DFT results

Task: estimate the r2SCAN+rVV10 result for tetragonal Ba4BiAs2 (I-42d).
Answer: magnitude of C_Q(Bi) 18.4 MHz, highest pure quadrupole resonance frequency of bismuth 3.06 MHz, electric field gradient V_zz at As -4.24 ×10²¹ V/m², asymmetry parameter η of the As EFG tensor 0.18, magnitude of C_Q(As) 31.9 MHz and highest pure quadrupole resonance frequency of arsenic 16.0 MHz